Relaxed structures from a DFT study of these cases:
- a Ga dangling bond (backed by three N) with Si in place of the Ga near the interface of Si3N4 on the polar faces of GaN
- a Ga dangling bond (backed by three N) near the interface of Si3N4 on the polar faces of GaN

They can include metastable forms and reference structures, such as a clean host or a free molecule. Learned potentials proposed many of the starting structures, and made any amorphous part.

A periodic cell (Ga74H20N146Si51, charge -2), relaxed in r2SCAN:
291
Lattice="11.4786 0 0 -0.4415 11.4701 0 -0.2932 -0.2245 23.9293" pbc="T T T"
H 7.242 10.299 0.016
N 10.167 1.223 0.422
N 0.039 6.632 0.524
N 9.181 4.404 0.67
N 1.689 0.429 0.825
N 6.989 1.963 0.776
N 3.836 2.713 0.83
N 0.761 3.566 0.826
N 6.134 4.976 0.757
N 3.061 5.776 0.846
N 2.169 8.856 0.824
N 10.541 9.633 0.774
N 4.302 11.088 0.774
N 8.303 7.357 0.918
N 5.265 8.076 0.886
N 7.417 10.402 1.004
Ga 8.736 2.493 1.253
Ga 10.139 7.837 1.348
Ga 9.235 10.972 1.317
Ga 0.402 1.673 1.355
Ga 5.694 3.166 1.411
Ga 10.947 4.876 1.417
Ga 4.752 6.26 1.416
Ga 1.786 7.028 1.362
Ga 0.841 10.182 1.386
Ga 6.532 0.276 1.452
Ga 3.371 0.9 1.457
Ga 2.583 4.089 1.462
Ga 7.85 5.561 1.459
Ga 3.918 9.336 1.494
Ga 6.998 8.614 1.562
N 0.358 1.742 3.329
N 8.793 2.509 3.264
N 10.967 4.833 3.336
N 1.696 7.091 3.344
N 10.108 7.85 3.308
N 9.221 10.939 3.292
N 6.534 0.2 3.401
N 3.476 0.951 3.402
N 5.655 3.261 3.366
N 2.572 4.006 3.401
N 7.875 5.554 3.377
N 4.815 6.318 3.382
N 3.911 9.367 3.41
N 0.816 10.124 3.356
N 7.002 8.616 3.462
Ga 1.683 0.451 3.989
Ga 10.089 1.24 3.986
Ga 7.017 1.999 3.972
Ga 3.902 2.737 4.031
Ga 0.803 3.512 3.996
Ga 9.211 4.269 3.987
Ga 6.105 5.031 4.025
Ga 3.025 5.809 3.99
Ga -0.051 6.603 4.015
Ga 8.354 7.339 4.021
Ga 2.122 8.863 4.024
Ga 10.53 9.65 3.982
Ga 7.461 10.431 4.015
Ga 5.23 8.086 4.063
Ga 4.346 11.16 4.06
N 7.012 1.992 5.943
N 9.219 4.277 5.942
N 10.534 9.653 5.945
N 1.695 0.461 5.958
N 10.095 1.227 5.951
N 3.907 2.748 5.983
N 0.816 3.517 5.951
N 6.118 5.037 5.968
N 3.026 5.81 5.954
N -0.06 6.586 5.963
N 8.346 7.348 5.963
N 5.23 8.101 5.997
N 2.134 8.88 5.974
N 7.459 10.419 5.969
N 4.346 11.165 6.005
Ga 6.564 0.214 6.61
Ga 3.447 0.971 6.629
Ga 0.382 1.736 6.61
Ga 8.772 2.494 6.597
Ga 5.679 3.248 6.602
Ga 2.58 4.028 6.606
Ga 10.985 4.792 6.593
Ga 7.89 5.557 6.572
Ga 4.787 6.306 6.608
Ga 1.714 7.092 6.6
Ga 10.108 7.881 6.605
Ga 7.009 8.63 6.586
Ga 3.897 9.377 6.619
Ga 0.813 10.16 6.63
Ga 9.222 10.921 6.621
N 7.885 5.572 8.513
N 1.721 7.101 8.547
N 7.002 8.638 8.534
N 6.549 0.202 8.577
N 3.443 0.98 8.593
N 0.395 1.738 8.574
N 8.774 2.498 8.561
N 5.675 3.244 8.559
N 2.582 4.025 8.572
N 10.999 4.795 8.552
N 4.79 6.3 8.56
N 10.115 7.909 8.559
N 3.894 9.368 8.564
N 0.823 10.171 8.61
N 9.225 10.928 8.592
Ga 9.212 4.307 9.135
Ga -0.049 6.604 9.144
Ga 8.34 7.363 9.127
Ga 10.122 1.243 9.218
Ga 7.006 1.984 9.199
Ga 3.907 2.76 9.225
Ga 0.834 3.505 9.237
Ga 6.133 5.028 9.163
Ga 3.013 5.808 9.205
Ga 5.238 8.095 9.151
Ga 2.133 8.875 9.233
Ga 7.454 10.41 9.198
Ga 4.317 11.154 9.183
Ga 1.693 0.475 9.295
Ga 10.553 9.684 9.292
N 8.35 7.384 11.047
N 9.208 4.343 11.065
N 6.149 4.997 11.116
N -0.05 6.615 11.07
N 5.249 8.062 11.094
N 4.256 11.117 11.132
N 10.219 1.287 11.193
N 7.03 1.961 11.175
N 3.917 2.768 11.192
N 0.811 3.422 11.249
N 2.994 5.796 11.157
N 2.138 8.863 11.198
N 7.46 10.42 11.172
N 1.636 0.545 11.322
N 10.567 9.742 11.333
Ga 6.483 0.157 11.717
Ga 8.817 2.563 11.713
Ga 10.977 4.841 11.657
Ga 7.878 5.629 11.718
Ga 4.795 6.256 11.705
Ga 10.101 7.897 11.732
Ga 7.011 8.606 11.71
Ga 5.699 3.23 11.787
Ga 1.675 7.066 11.82
Ga 3.929 9.297 11.763
Ga 3.48 0.995 11.867
Ga 2.594 4.036 11.929
Ga 9.172 11.02 11.896
Si 0.365 1.745 12.041
Ga 0.913 10.141 12.033
N 6.088 -0.059 13.541
H 3.948 1.195 13.513
N 8.919 2.955 13.568
N 10.794 5.192 13.591
N 8.08 5.779 13.641
N 5 6.104 13.606
N 10 7.814 13.635
N 6.983 8.278 13.602
N 1.402 7.124 13.749
N 2.946 4.262 13.802
N 4.058 8.674 13.762
N 5.581 3.157 13.856
N 9 0.005 13.964
H -0.02 4.524 14.014
N 1.584 9.812 13.978
H 6.548 3.382 14.109
Si 9.144 4.572 14.086
Si 8.402 7.418 14.149
H 4.265 9.614 14.135
Si 5.494 7.606 14.196
Si 4.556 4.641 14.346
Si -0.218 6.829 14.264
H 0.427 2.66 14.358
Si 5.488 1.289 14.508
Si 2.386 8.329 14.49
H 9.302 10.977 14.5
Si 6.931 11.18 14.628
Si 8.791 1.712 14.722
N 0.539 3.356 15.129
N 7.194 1.372 15.258
Si 2.16 3.87 15.255
Si 0.889 10.587 15.256
N 1.505 0.792 15.507
N 10.663 10.624 15.678
N 3.359 2.709 15.844
N 9.204 4.325 15.753
N 4.621 0.41 15.909
N 10.062 1.821 15.921
N 5.693 7.632 15.912
N 8.47 7.857 15.859
N 6.574 10.162 15.931
N -0.388 6.777 16.016
N 4.704 4.811 16.081
Si 10.61 3.437 16.157
N 2.799 8.022 16.181
Si -0.122 0.794 16.262
Si 3.005 1.148 16.284
H 9.068 5.117 16.366
N 1.945 5.225 16.39
Si 7.034 8.579 16.439
Si 9.806 7.577 16.896
Si 4.373 7.907 16.906
N 1.287 10.019 16.904
Si 5.254 10.844 16.917
H 6.391 2.014 17.026
Si 4.532 3.317 16.966
Si 0.496 5.731 17.145
Si 3.442 5.37 17.192
Si -0.367 10.191 17.3
N 4.247 9.551 17.544
N 11.072 4.188 17.601
Si 2.507 9.15 17.603
N 5.687 2.331 17.702
H 6.812 6.035 17.829
N 2.579 1.334 17.93
N 10.306 8.904 17.941
N -0.154 0.308 17.995
N 9.397 6.423 18.084
N 4.06 6.671 18.097
N 6.852 0.103 18.169
N 3.495 3.979 18.188
N 7.088 8.752 18.152
H 2.019 0.602 18.34
H 8.748 2.122 18.612
N 0.606 6.728 18.581
Si 7.925 5.979 18.788
Si 2.667 2.715 18.93
Si 7.369 10.345 18.877
Si 10.057 3.87 19.039
Si 5.913 1.26 19.139
N 9.631 2.191 19.112
N 8.35 4.412 19.323
N 2.103 8.832 19.335
Si 10.359 0.675 19.412
Si 10.568 6.497 19.368
N 8.976 10.658 19.499
Si 10.108 9.284 19.643
Si 6.501 8.111 19.718
Si 4.276 6.257 19.819
N 4.973 -0.076 19.943
Si 1.605 7.249 19.936
N 1.291 3.013 19.952
N 3.805 2.289 20.118
N 10.924 4.959 20.063
N 5.426 4.885 20.153
N 7.498 6.846 20.242
N 2.565 5.841 20.265
N 9.898 7.757 20.312
N 4.893 7.905 20.267
N 6.635 9.741 20.313
N 6.396 2.461 20.354
Si 7.114 4.023 20.428
N 2.14 0.304 20.505
Si 1.119 4.636 20.607
N -0.031 9.877 20.596
Si 1.716 10.049 20.582
Si 4.893 3.354 20.749
Si 3.773 0.728 20.792
Si 4.778 9.727 20.799
Si 1.126 1.586 21.046
N 10.987 0.926 21.116
H -0.389 10.696 21.106
N 0.707 7.351 21.544
Si 8.695 7.358 21.468
H 0.169 8.217 21.509
N 3.137 9.865 21.67
Si 7.258 10.087 21.913
N 8.36 0.276 22.134
N 7.363 4.289 22.161
N 0.77 4.817 22.31
N 9.547 6.015 22.349
N 8.203 8.737 22.305
N 4.518 3.625 22.404
N 5.525 10.138 22.395
H 7.567 0.811 22.512
N 4.076 0.929 22.465
Si 9.809 1.243 22.501
N 1.674 2.293 22.524
N 10.121 3.024 22.504
H 5.496 6.102 22.548
Si -0.16 6.23 22.647
Si 8.969 4.385 22.831
Si 5.788 4.709 22.943
Si 3.426 2.396 23.044
Si 0.376 3.341 23.038
Si 4.049 10.819 22.961
H 1.935 8.633 23.732
H 10.184 9.397 23.681
H 7.952 7.286 23.837
H 5.01 7.906 23.796

A periodic cell (Ga74H20N146Si51, charge -1, net moment 1 μB), relaxed in r2SCAN:
291
Lattice="11.4786 0 0 -0.4415 11.4701 0 -0.2932 -0.2245 23.9293" pbc="T T T"
H 7.242 10.299 0.02
N 10.164 1.227 0.432
N 0.037 6.631 0.533
N 9.182 4.405 0.677
N 1.688 0.431 0.833
N 6.991 1.964 0.786
N 3.838 2.713 0.835
N 0.762 3.566 0.831
N 6.133 4.978 0.761
N 2.169 8.857 0.828
N 10.54 9.634 0.778
N 4.303 11.089 0.778
N 3.06 5.777 0.854
N 8.304 7.357 0.923
N 5.265 8.078 0.891
N 7.417 10.403 1.008
Ga 8.737 2.496 1.252
Ga 10.137 7.839 1.349
Ga 9.234 10.972 1.317
Ga 0.402 1.676 1.356
Ga 5.693 3.168 1.411
Ga 10.948 4.876 1.418
Ga 4.753 6.261 1.416
Ga 1.786 7.029 1.364
Ga 0.841 10.182 1.386
Ga 6.531 0.275 1.451
Ga 3.372 0.901 1.456
Ga 2.583 4.088 1.463
Ga 7.848 5.561 1.46
Ga 3.918 9.337 1.494
Ga 6.999 8.614 1.562
N 0.357 1.742 3.332
N 8.794 2.507 3.266
N 10.967 4.834 3.337
N 1.695 7.091 3.348
N 10.107 7.849 3.31
N 9.221 10.939 3.295
N 6.534 0.199 3.402
N 3.476 0.95 3.403
N 5.655 3.261 3.369
N 2.572 4.005 3.404
N 7.875 5.552 3.379
N 4.816 6.318 3.385
N 3.911 9.366 3.412
N 0.815 10.124 3.358
N 7.002 8.615 3.465
Ga 1.683 0.451 3.986
Ga 10.09 1.239 3.987
Ga 7.015 1.998 3.968
Ga 3.902 2.736 4.03
Ga 0.803 3.512 3.995
Ga 9.211 4.268 3.985
Ga 6.104 5.031 4.024
Ga 3.025 5.809 3.988
Ga -0.051 6.603 4.016
Ga 8.354 7.338 4.021
Ga 2.122 8.863 4.024
Ga 10.531 9.649 3.98
Ga 7.459 10.431 4.013
Ga 5.23 8.085 4.062
Ga 4.346 11.159 4.059
N 7.011 1.99 5.94
N 0.814 3.516 5.949
N 9.217 4.276 5.939
N 10.531 9.652 5.943
N 1.693 0.459 5.956
N 10.094 1.226 5.951
N 3.906 2.746 5.981
N 6.117 5.036 5.967
N 3.024 5.809 5.953
N -0.063 6.585 5.964
N 8.345 7.347 5.963
N 5.229 8.1 5.997
N 2.132 8.879 5.974
N 7.458 10.418 5.967
N 4.345 11.163 6.004
Ga 6.561 0.212 6.608
Ga 3.446 0.969 6.626
Ga 0.381 1.734 6.607
Ga 8.77 2.493 6.594
Ga 5.677 3.246 6.599
Ga 2.579 4.027 6.603
Ga 10.983 4.791 6.591
Ga 7.888 5.555 6.569
Ga 4.786 6.304 6.606
Ga 1.714 7.09 6.598
Ga 10.106 7.88 6.605
Ga 7.007 8.629 6.584
Ga 3.896 9.375 6.618
Ga 0.811 10.158 6.627
Ga 9.22 10.919 6.619
N 10.997 4.791 8.547
N 7.883 5.569 8.509
N 1.719 7.098 8.544
N 7 8.636 8.532
N 6.546 0.199 8.574
N 3.441 0.975 8.586
N 0.394 1.735 8.57
N 8.773 2.496 8.555
N 5.674 3.24 8.554
N 2.58 4.022 8.566
N 4.789 6.295 8.557
N 10.113 7.907 8.558
N 3.892 9.365 8.561
N 0.82 10.165 8.605
N 9.223 10.925 8.589
Ga 9.21 4.304 9.132
Ga -0.051 6.6 9.142
Ga 8.338 7.36 9.125
Ga 5.236 8.091 9.148
Ga 10.119 1.24 9.213
Ga 7.004 1.982 9.195
Ga 3.903 2.756 9.221
Ga 0.833 3.501 9.235
Ga 6.131 5.023 9.161
Ga 3.011 5.804 9.203
Ga 2.132 8.872 9.229
Ga 7.451 10.408 9.198
Ga 4.313 11.151 9.183
Ga 1.693 0.47 9.289
Ga 10.55 9.682 9.29
N 8.347 7.38 11.043
N 9.206 4.34 11.06
N 6.145 4.99 11.115
N -0.053 6.612 11.066
N 5.246 8.058 11.088
N 4.253 11.113 11.126
N 10.214 1.284 11.187
N 7.028 1.959 11.168
N 3.911 2.762 11.18
N 0.808 3.416 11.246
N 2.992 5.793 11.153
N 2.134 8.86 11.192
N 7.454 10.419 11.171
N 1.629 0.534 11.301
N 10.561 9.738 11.326
Ga 6.474 0.16 11.717
Ga 8.815 2.562 11.709
Ga 10.975 4.837 11.657
Ga 7.875 5.625 11.718
Ga 4.792 6.252 11.705
Ga 10.098 7.891 11.731
Ga 7.008 8.602 11.707
Ga 5.689 3.22 11.779
Ga 1.673 7.062 11.818
Ga 3.927 9.294 11.758
Ga 3.468 0.99 11.878
Ga 2.595 4.031 11.928
Ga 9.167 11.018 11.893
Si 0.368 1.731 12.027
Ga 0.909 10.136 12.028
N 6.093 -0.02 13.547
H 3.798 1.137 13.466
N 8.922 2.951 13.562
N 10.794 5.19 13.587
N 8.08 5.776 13.638
N 5.006 6.099 13.603
N 9.999 7.814 13.632
N 6.983 8.28 13.597
N 1.401 7.124 13.743
N 2.946 4.266 13.798
N 4.058 8.675 13.752
N 9.014 -0.004 13.948
N 5.576 3.132 13.867
H -0.02 4.523 14.012
N 1.576 9.813 13.965
H 6.547 3.374 14.098
Si 9.145 4.571 14.084
Si 8.402 7.418 14.149
H 4.263 9.613 14.133
Si 5.495 7.604 14.194
Si -0.218 6.828 14.263
H 0.434 2.658 14.367
Si 4.551 4.642 14.351
Si 2.383 8.331 14.484
H 9.315 10.97 14.492
Si 5.569 1.315 14.562
Si 6.947 11.17 14.621
Si 8.818 1.709 14.717
N 0.542 3.362 15.127
N 7.234 1.366 15.278
Si 2.161 3.878 15.255
Si 0.889 10.59 15.251
N 1.513 0.794 15.506
N 10.664 10.63 15.675
N 3.362 2.72 15.844
N 9.206 4.322 15.75
N 4.643 0.436 15.905
N 10.077 1.822 15.918
N 5.692 7.635 15.908
N 8.469 7.855 15.857
N 6.581 10.162 15.927
N -0.389 6.778 16.014
N 4.705 4.818 16.083
Si 10.615 3.441 16.159
N 2.8 8.026 16.173
Si -0.111 0.796 16.268
Si 3.011 1.159 16.279
H 9.061 5.111 16.365
N 1.945 5.231 16.388
Si 7.036 8.578 16.441
Si 9.806 7.576 16.896
Si 4.372 7.912 16.901
N 1.285 10.017 16.896
Si 5.263 10.85 16.918
Si 4.533 3.326 16.973
H 6.412 2.04 17.052
Si 0.497 5.735 17.146
Si 3.44 5.377 17.194
Si -0.367 10.19 17.297
N 4.245 9.561 17.533
N 11.074 4.191 17.603
Si 2.506 9.154 17.601
N 5.69 2.345 17.713
H 6.81 6.037 17.833
N 2.587 1.336 17.928
N 10.304 8.905 17.939
N -0.149 0.307 17.998
N 9.397 6.423 18.085
N 4.059 6.68 18.097
N 6.852 0.107 18.171
N 3.492 3.986 18.192
N 7.086 8.755 18.153
H 2.033 0.6 18.337
H 8.746 2.124 18.63
N 0.606 6.731 18.582
Si 7.926 5.98 18.791
Si 2.668 2.717 18.932
Si 7.37 10.348 18.88
Si 10.059 3.872 19.041
Si 5.912 1.263 19.147
N 9.637 2.192 19.115
N 8.352 4.413 19.327
N 2.104 8.836 19.334
Si 10.362 0.674 19.414
Si 10.567 6.499 19.369
N 8.978 10.66 19.5
Si 10.109 9.285 19.642
Si 6.502 8.113 19.719
Si 4.275 6.261 19.82
N 4.975 -0.076 19.948
Si 1.605 7.253 19.937
N 1.294 3.014 19.958
N 3.81 2.289 20.118
N 10.926 4.961 20.067
N 5.427 4.888 20.159
N 7.499 6.848 20.244
N 2.565 5.845 20.268
N 9.899 7.758 20.313
N 4.893 7.909 20.268
N 6.638 9.742 20.316
N 6.399 2.462 20.363
Si 7.115 4.025 20.432
N 2.141 0.307 20.507
Si 1.121 4.639 20.608
N -0.03 9.878 20.597
Si 1.717 10.052 20.583
Si 3.774 0.729 20.794
Si 4.894 3.357 20.752
Si 4.779 9.727 20.802
N 10.988 0.926 21.126
Si 1.127 1.587 21.051
H -0.389 10.694 21.11
Si 8.696 7.361 21.469
H 0.167 8.221 21.514
N 0.706 7.356 21.552
N 3.137 9.867 21.673
Si 7.259 10.087 21.916
N 8.361 0.277 22.141
N 7.363 4.293 22.167
N 0.772 4.82 22.315
N 8.205 8.738 22.312
N 4.517 3.628 22.409
N 9.548 6.017 22.355
N 5.528 10.138 22.401
H 7.564 0.816 22.501
N 4.077 0.931 22.469
Si 9.806 1.248 22.501
N 1.675 2.294 22.531
N 10.121 3.026 22.512
H 5.495 6.108 22.555
Si -0.16 6.231 22.648
Si 8.969 4.388 22.834
Si 5.788 4.713 22.944
Si 3.427 2.398 23.046
Si 0.379 3.344 23.041
Si 4.05 10.82 22.961
H 1.934 8.632 23.735
H 10.18 9.396 23.685
H 7.955 7.287 23.842
H 5.011 7.909 23.801

A periodic cell (Ga74H20N146Si51), relaxed in r2SCAN:
291
Lattice="11.4786 0 0 -0.4415 11.4701 0 -0.2932 -0.2245 23.9293" pbc="T T T"
H 7.245 10.306 0.024
N 10.162 1.231 0.445
N 0.035 6.63 0.544
N 9.185 4.405 0.686
N 1.689 0.433 0.843
N 6.994 1.966 0.798
N 3.841 2.715 0.839
N 0.765 3.567 0.836
N 6.134 4.982 0.764
N 2.17 8.858 0.832
N 10.541 9.636 0.783
N 4.305 11.091 0.782
N 3.06 5.779 0.864
N 8.307 7.358 0.928
N 5.268 8.08 0.896
N 7.419 10.405 1.013
Ga 8.739 2.5 1.251
Ga 10.137 7.841 1.349
Ga 9.234 10.973 1.317
Ga 0.405 1.68 1.358
Ga 5.694 3.173 1.41
Ga 10.952 4.876 1.418
Ga 4.755 6.263 1.415
Ga 1.786 7.031 1.366
Ga 0.843 10.183 1.386
Ga 6.531 0.275 1.45
Ga 3.376 0.902 1.455
Ga 2.587 4.088 1.463
Ga 7.848 5.562 1.46
Ga 3.92 9.34 1.495
Ga 7.002 8.616 1.562
N 0.358 1.744 3.336
N 8.798 2.508 3.269
N 10.969 4.836 3.338
N 10.109 7.85 3.313
N 9.223 10.939 3.298
N 6.536 0.2 3.405
N 3.478 0.951 3.405
N 5.658 3.263 3.371
N 2.575 4.006 3.406
N 7.877 5.553 3.381
N 4.818 6.32 3.386
N 1.696 7.093 3.352
N 3.912 9.367 3.415
N 0.817 10.124 3.361
N 7.005 8.616 3.467
Ga 1.685 0.452 3.983
Ga 10.093 1.239 3.988
Ga 7.016 1.999 3.963
Ga 3.904 2.737 4.029
Ga 0.806 3.514 3.993
Ga 9.213 4.27 3.983
Ga 6.105 5.033 4.022
Ga 3.027 5.81 3.984
Ga -0.049 6.605 4.017
Ga 8.354 7.338 4.019
Ga 2.124 8.865 4.023
Ga 10.533 9.65 3.978
Ga 7.46 10.431 4.011
Ga 5.232 8.086 4.061
Ga 4.347 11.16 4.059
N 7.013 1.991 5.936
N 0.813 3.517 5.947
N 9.217 4.277 5.935
N 10.53 9.653 5.941
N 1.692 0.459 5.954
N 10.094 1.226 5.95
N 3.906 2.747 5.98
N 6.117 5.037 5.965
N 3.025 5.81 5.95
N -0.063 6.587 5.964
N 8.346 7.348 5.962
N 5.23 8.1 5.996
N 2.132 8.88 5.973
N 7.459 10.419 5.965
N 4.346 11.164 6.003
Ga 6.562 0.212 6.605
Ga 3.447 0.97 6.623
Ga 0.382 1.736 6.604
Ga 8.77 2.494 6.592
Ga 5.678 3.247 6.595
Ga 2.58 4.027 6.6
Ga 10.983 4.792 6.59
Ga 7.888 5.556 6.566
Ga 4.786 6.304 6.604
Ga 1.715 7.091 6.597
Ga 10.107 7.882 6.605
Ga 7.008 8.63 6.582
Ga 3.897 9.376 6.616
Ga 0.811 10.158 6.623
Ga 9.22 10.919 6.618
N 8.773 2.496 8.55
N 5.675 3.239 8.548
N 10.997 4.791 8.542
N 7.884 5.569 8.504
N 1.72 7.097 8.54
N 7.001 8.636 8.528
N 6.548 0.199 8.568
N 3.442 0.974 8.58
N 0.393 1.735 8.563
N 2.58 4.021 8.56
N 4.79 6.294 8.553
N 10.114 7.908 8.556
N 3.893 9.364 8.556
N 0.818 10.162 8.598
N 9.223 10.924 8.585
Ga 9.211 4.305 9.131
Ga -0.05 6.599 9.141
Ga 8.338 7.359 9.124
Ga 5.236 8.09 9.145
Ga 10.119 1.24 9.21
Ga 7.005 1.982 9.192
Ga 3.904 2.755 9.218
Ga 0.834 3.502 9.233
Ga 6.132 5.021 9.16
Ga 3.012 5.803 9.202
Ga 2.133 8.871 9.227
Ga 7.451 10.408 9.197
Ga 4.313 11.15 9.181
Ga 1.692 0.467 9.282
Ga 10.55 9.684 9.29
N 8.346 7.381 11.038
N 9.206 4.34 11.054
N 6.145 4.988 11.111
N 2.992 5.792 11.149
N -0.053 6.611 11.061
N 5.245 8.057 11.083
N 4.255 11.112 11.12
N 10.21 1.283 11.18
N 7.027 1.96 11.161
N 3.91 2.759 11.173
N 0.806 3.415 11.242
N 2.133 8.86 11.186
N 7.451 10.419 11.167
N 1.622 0.528 11.284
N 10.556 9.738 11.321
Ga 6.472 0.163 11.718
Ga 8.814 2.564 11.707
Ga 10.974 4.836 11.658
Ga 7.875 5.625 11.718
Ga 4.792 6.25 11.706
Ga 10.097 7.887 11.732
Ga 7.006 8.6 11.706
Ga 5.686 3.216 11.778
Ga 1.674 7.06 11.817
Ga 3.927 9.293 11.757
Ga 3.459 0.986 11.877
Ga 2.597 4.028 11.93
Ga 9.162 11.02 11.891
Si 0.368 1.724 12.016
Ga 0.909 10.134 12.027
H 3.719 1.108 13.449
N 6.099 -0.004 13.548
N 8.926 2.952 13.556
N 10.797 5.191 13.584
N 8.082 5.777 13.634
N 5.011 6.099 13.6
N 10.001 7.815 13.629
N 6.985 8.283 13.593
N 1.403 7.125 13.738
N 4.059 8.68 13.744
N 2.951 4.268 13.795
N 9.026 -0.011 13.931
N 5.581 3.127 13.867
H -0.017 4.524 14.012
N 1.568 9.814 13.956
H 6.553 3.376 14.089
Si 9.149 4.571 14.083
Si 8.403 7.419 14.149
H 4.263 9.616 14.13
Si 5.497 7.607 14.193
Si -0.215 6.829 14.264
H 0.441 2.657 14.376
Si 4.555 4.644 14.354
Si 2.384 8.333 14.48
H 9.326 10.966 14.484
Si 5.606 1.325 14.586
Si 6.958 11.164 14.616
Si 8.836 1.708 14.712
N 0.547 3.367 15.125
Si 0.89 10.593 15.248
N 7.258 1.362 15.284
Si 2.167 3.882 15.256
N 1.519 0.796 15.506
N 9.21 4.322 15.748
N 10.666 10.634 15.675
N 3.368 2.725 15.844
N 4.657 0.447 15.904
N 10.089 1.823 15.913
N 5.694 7.639 15.905
N 8.471 7.853 15.856
N 6.589 10.163 15.925
N -0.386 6.779 16.013
N 4.709 4.821 16.084
Si 10.62 3.444 16.16
N 2.803 8.031 16.167
Si -0.103 0.797 16.273
Si 3.018 1.164 16.278
H 9.059 5.109 16.365
N 1.949 5.235 16.387
Si 7.039 8.578 16.442
Si 9.808 7.576 16.897
Si 4.374 7.915 16.899
N 1.286 10.015 16.89
Si 5.271 10.853 16.919
Si 4.537 3.33 16.977
H 6.426 2.053 17.067
Si 0.501 5.737 17.148
Si 3.443 5.38 17.195
Si -0.365 10.189 17.296
N 4.247 9.565 17.528
N 11.079 4.192 17.605
Si 2.509 9.157 17.6
N 5.695 2.351 17.72
H 6.812 6.037 17.837
N 2.595 1.338 17.928
N 10.304 8.906 17.939
N -0.144 0.307 18
N 9.399 6.423 18.086
N 4.06 6.684 18.097
N 6.855 0.109 18.173
N 3.494 3.99 18.194
N 7.087 8.757 18.154
H 2.044 0.599 18.337
H 8.749 2.124 18.641
N 0.608 6.734 18.584
Si 7.928 5.979 18.794
Si 2.672 2.718 18.934
Si 7.374 10.35 18.882
Si 10.064 3.872 19.045
N 9.643 2.193 19.12
Si 5.914 1.264 19.152
N 8.357 4.414 19.333
N 2.108 8.839 19.336
Si 10.365 0.673 19.417
Si 10.569 6.499 19.369
N 8.981 10.66 19.504
Si 10.113 9.285 19.643
Si 6.504 8.113 19.72
Si 4.277 6.264 19.821
Si 1.607 7.256 19.939
N 4.979 -0.077 19.953
N 1.3 3.015 19.965
N 3.815 2.29 20.12
N 10.93 4.963 20.071
N 5.43 4.89 20.164
N 7.502 6.849 20.247
N 2.567 5.848 20.271
N 9.903 7.758 20.316
N 4.896 7.911 20.27
N 6.642 9.742 20.32
N 6.403 2.462 20.37
Si 7.119 4.026 20.436
N 2.144 0.309 20.511
Si 1.126 4.642 20.611
N -0.026 9.879 20.599
Si 1.719 10.053 20.584
Si 3.777 0.73 20.797
Si 4.898 3.358 20.755
Si 4.783 9.726 20.805
N 10.99 0.927 21.136
Si 1.131 1.588 21.056
H -0.387 10.692 21.115
Si 8.698 7.362 21.47
H 0.167 8.224 21.52
N 0.708 7.359 21.561
N 3.14 9.867 21.679
Si 7.263 10.084 21.919
N 8.366 0.276 22.148
N 7.366 4.294 22.174
N 0.775 4.822 22.321
N 8.209 8.736 22.322
N 4.519 3.63 22.414
N 9.55 6.019 22.363
N 5.532 10.137 22.407
H 7.563 0.817 22.494
N 4.08 0.932 22.474
Si 9.805 1.252 22.5
N 1.677 2.293 22.539
N 10.122 3.027 22.521
H 5.497 6.115 22.562
Si -0.159 6.232 22.649
Si 8.971 4.39 22.837
Si 5.789 4.718 22.943
Si 3.431 2.4 23.047
Si 0.383 3.346 23.043
Si 4.054 10.82 22.961
H 1.936 8.632 23.739
H 10.176 9.395 23.691
H 7.959 7.291 23.847
H 5.014 7.913 23.806
